Simulation summary

crystal	space group	case	theory	remark	DOS near E_F (about ±0.2 eV) [states/eV per atom]
Ta8V intermetallic	I4/mmm	(100) slab, film 9.7 angstroms in thickness	HSE06	-	0.652
Ir3RhAl4 intermetallic	I4/mmm	(100) slab, film 4.2 angstroms in thickness	PBEsol	-	0.737
Ba4GaO (barium gallium oxide)	Pmn21	(100) slab, film 10.6 angstroms in thickness	vdW-DF3-opt2	-	0.777
Ti3Ta intermetallic	Imm2	(100) slab, film 8.4 angstroms in thickness	r2SCAN+D3(BJ)-ATM+SOC	-	1.297
Hf2Rh2Au intermetallic	P4/mbm	-	HSE06	doubtful	0.600
Pd2AsTe	P-6m2	-	PBEsol	-	0.533
Sc3Pt2Sn3 intermetallic	P-62m	(10-10) slab, film 6.4 angstroms in thickness	r2SCAN	-	0.575
Ti4Ru5Sn	P4/mmm	(101) surface, 9.0 Å film	vdW-DF3-opt1	-	0.503